First-principles data

amorphous Hf0.7Ti0.3O1.45N0.36 on monolayer WSe2 | r2SCAN meta-GGA (remark: a learned potential made the glass; this method failed its lab check) | gate dielectric density 7.694 g/cm^3 | optical dielectric constant of the insulator 5.007
Hf0.5La0.5O1.27N0.32 on an InSb substrate | r2SCAN meta-GGA (remark: a learned potential made the glass; this method failed its lab check) | gate dielectric density 7.418 g/cm^3 | optical dielectric constant of the insulator 4.586
Al0.5La0.5O1.29N0.14 on a 4H-SiC substrate | r2SCAN meta-GGA (remark: a learned potential made the glass) | gate dielectric density 4.866 g/cm^3 | optical dielectric constant of the insulator 3.644
amorphous Ge0.7Al0.3O1.85 on 4H-SiC | r2SCAN meta-GGA (remark: a learned potential made the glass) | gate dielectric density 3.327 g/cm^3 | optical dielectric constant of the insulator 2.524
Al0.7Ti0.3O1.65 on a 4H-SiC substrate | r2SCAN meta-GGA (remark: a learned potential made the glass) | gate dielectric density 3.057 g/cm^3 | optical dielectric constant of the insulator 3.242
amorphous Hf0.6Zr0.4O2 on InGaAs2 | r2SCAN meta-GGA (remark: a learned potential made the glass; this method failed its lab check) | gate dielectric density 7.466 g/cm^3 | optical dielectric constant of the insulator 4.256
Al0.5Pr0.5O1.29N0.14 on a 4H-SiC substrate | r2SCAN meta-GGA (remark: a learned potential made the glass) | gate dielectric density 5.043 g/cm^3 | optical dielectric constant of the insulator 3.699
Ta0.8Y0.2O2.3 on a 4H-SiC substrate | r2SCAN meta-GGA (remark: a learned potential made the glass) | gate dielectric density 7.007 g/cm^3 | optical dielectric constant of the insulator 3.989
amorphous ZrO2 on InAs | r2SCAN meta-GGA (remark: a learned potential made the glass; this method failed its lab check) | gate dielectric density 5.262 g/cm^3 | optical dielectric constant of the insulator 4.525
P0.7Si0.3O2.35 on a GaN substrate | r2SCAN meta-GGA (remark: a learned potential made the glass) | gate dielectric density 1.936 g/cm^3 | optical dielectric constant of the insulator 1.970
amorphous Si0.9Hf0.1O2 on monolayer WS2 | r2SCAN meta-GGA (remark: a learned potential made the glass; this method failed its lab check) | gate dielectric density 2.778 g/cm^3 | optical dielectric constant of the insulator 2.253
amorphous Hf1O1.22N0.52 on 4H-SiC | r2SCAN meta-GGA (remark: a learned potential made the glass) | gate dielectric density 9.632 g/cm^3 | optical dielectric constant of the insulator 5.165
Hf0.6P0.4O2.2 on a GaN substrate | r2SCAN meta-GGA (remark: a learned potential made the glass) | gate dielectric density 5.440 g/cm^3 | optical dielectric constant of the insulator 2.967
Ta0.8Hf0.2O2.4 on a 1L WSe2 substrate | r2SCAN meta-GGA (remark: a learned potential made the glass; this method failed its lab check) | gate dielectric density 7.209 g/cm^3 | optical dielectric constant of the insulator 3.856
Zr0.7Mg0.3O1.7 on a GaN substrate | r2SCAN meta-GGA (remark: a learned potential made the glass) | gate dielectric density 4.769 g/cm^3 | optical dielectric constant of the insulator 4.091
MgO0.61N0.26 on a GaN substrate | r2SCAN meta-GGA (remark: a learned potential made the glass) | gate dielectric density 2.766 g/cm^3 | optical dielectric constant of the insulator 3.708
Ga0.7P0.3O1.8 on a Si substrate | r2SCAN meta-GGA (remark: a learned potential made the glass; this method failed its lab check) | gate dielectric density 3.506 g/cm^3 | optical dielectric constant of the insulator 2.563
amorphous HfTiO4 on 4H-SiC | r2SCAN meta-GGA (remark: a learned potential made the glass) | gate dielectric density 6.182 g/cm^3 | optical dielectric constant of the insulator 4.397
Si0.6Ba0.4O1.6 on a GaN substrate | r2SCAN meta-GGA (remark: a learned potential made the glass) | gate dielectric density 3.674 g/cm^3 | optical dielectric constant of the insulator 2.572
Y0.7Sc0.3O1.09N0.27 on a Ge substrate | r2SCAN meta-GGA (remark: a learned potential made the glass; this method failed its lab check) | gate dielectric density 4.616 g/cm^3 | optical dielectric constant of the insulator 4.449
P2O5 on a 1L MoS2 substrate | r2SCAN meta-GGA (remark: a learned potential made the glass; this method failed its lab check) | gate dielectric density 1.923 g/cm^3 | optical dielectric constant of the insulator 1.993
TaO1.52N0.65 on a 4H-SiC substrate | r2SCAN meta-GGA (remark: a learned potential made the glass) | gate dielectric density 7.720 g/cm^3 | optical dielectric constant of the insulator 5.346
Ba0.8Ti0.2O1.2 on a GaN substrate | r2SCAN meta-GGA (remark: a learned potential made the glass) | gate dielectric density 4.785 g/cm^3 | optical dielectric constant of the insulator 3.416
amorphous Ga0.7Hf0.3O1.2N0.3 on GaN | r2SCAN meta-GGA (remark: a learned potential made the glass) | gate dielectric density 6.574 g/cm^3 | optical dielectric constant of the insulator 4.065